formula & symmetry & case & functional & remark & result \\
\hline
calcium magnesium silicide (010) surface & Pnma & 6.6 Å thin film & DFT-r2SCAN & - & electron affinity (EA) 3.54 eV \\
gamma-Ge3N4 & Fd-3m & S substituting for N, 1 in 16 & DFT-r2SCAN & doubtful: it includes the strain energy of another functional's geometry & substitutional energy 2.90 eV \\